Simulation summary

formula & symmetry & system & method & H$_2$ adsorption energy ΔE$_{ads}$ in the molecular state from r2SCAN [eV] \\
\hline
CeIn$_3$ & Pm$\bar{3}$m & (111) slab & r2SCAN & -0.44 \\
Zn5Se4S & R3m & (11-20) surface & r2SCAN & -0.06 \\
YCu2O4 & C2/c & (111) surface & r2SCAN & -0.72 \\
Sc$_5$AsSe$_4$ & I4/m & (001) slab & r2SCAN & -0.17 \\
TiSe$_2$ (titanium diselenide) & Fd$\bar{3}$m & (100) slab & r2SCAN & -0.11 \\
Nb$_5$Sb$_4$ & I4/m & (110) slab & r2SCAN & -0.34 \\
C11b tungsten disilicide & - & (110) slab & r2SCAN & -0.74 \\
CoTh$_3$Te$_2$ & C2/m & (10$\bar{1}$) slab & r2SCAN & -0.30 \\
YAP (yttrium orthoaluminate) & - & (010) slab & r2SCAN & -0.26 \\
10H-ZnS & P63mc & (11-20) surface & r2SCAN & -0.07 \\
ordered Hf$_{2.5}$Zr$_{2.5}$Ga$_3$ & Amm2 & (100) slab & r2SCAN & -0.35 \\
SrCd4Ge2 & Cmmm & (041) surface & r2SCAN & -0.10 \\
AgMg$_2$InTe$_4$ & I$\bar{4}$2m & (102) slab & r2SCAN & -0.09 \\
Hf$_3$Zr$_2$N$_4$ & C2/m & (31$\bar{2}$) slab & r2SCAN & -0.24 \\
rhombohedral BTO & - & (11$\bar{2}$0) slab & r2SCAN & -0.13 \\
Th$_2$Se$_3$ (thorium sesquiselenide) & Pnma & (101) slab & r2SCAN & -0.21 \\
Sr3Nb2O7 & I4/mmm & (001) surface & r2SCAN & -0.14 \\
Ag$_4$SnSe$_5$ & I4/m & (312) slab & r2SCAN & -0.13 \\
Sm$_3$Hg$_5$Cd & P6$_3$/mcm & (10$\bar{1}$0) slab & r2SCAN & -0.23 \\
thorium brannerite (ThTi$_2$O$_6$) & - & (001) slab & r2SCAN & -0.14 \\
Hf$_5$MnZn$_4$ & P4/mmm & (001) slab & r2SCAN & -0.19 \\
BaGaAlTe$_4$ & P4/nbm & (111) slab & r2SCAN & -0.08 \\
CuMg5O6 & C2/m & (131) surface & r2SCAN & -0.06 \\
TiNb$_2$C$_3$ & Immm & (010) slab & r2SCAN & -0.15 \\